DFT results

HfZrAs2Te2 (Imm2)
functional: r²SCAN
states at Fermi level with spin-orbit coupling: 0.08 per eV per atom

In2 Rh1 Sc6 (P6̄2m)
functional: r²SCAN
formation energy: -0.55 eV/atom